{"formula": "beryllium mercury telluride (Be3HgTe4)", "sg": "P-43m", "xc": "PBEsol", "remark": "doubtful", "orientationally averaged electronic relative permittivity εr,∞": 9.239, "directionally averaged long-wavelength refractive index": 3.040}
{"formula": "AlInGa2O6", "sg": "Cm", "xc": "SCAN", "remark": "doubtful", "harmonic mean of the directional hole effective masses [mₑ]": 1.537}